Calculated properties

Y8PtGe3Te4 (R-3m) was studied in r²SCAN+rVV10, where its unscreened plasma energy of the conduction electrons equals 1.75 eV, its energy of the lowest plasmon mode equals 14.87 eV, its solar absorptance at zero transmittance equals 62 %, its visible transmittance T_vis at a film thickness of 10 nm equals 43 %, its spectral width of the hyperbolic regime equals 0.00 eV and its average interband contribution to Im(ε) in the 800–2500 nm range equals 12.
Ag3Ba3In8 (Immm, #71) was studied in r²SCAN, where its number of electrons in occupied 5p states per Ba atom equals 5.9, its occupied Ba 5p band center relative to the Fermi level equals -13.85 eV, its number of electrons in occupied 4d states per Ag atom equals 9.8, its occupied Ag 4d band center relative to the Fermi level equals -4.92 eV, its number of electrons in occupied 5s states per In atom equals 1.3 and its occupied In 5s band center relative to the Fermi level equals -5.51 eV.
Within r²SCAN, BaPdSiSn2 (I4mm, #107) is found to have a V/N of 24.6 Å3/atom.
Within r²SCAN, CaGaGeIr2 (P4/nmm, #129) is found to have a DOS(EF) of 0.35 per eV per atom.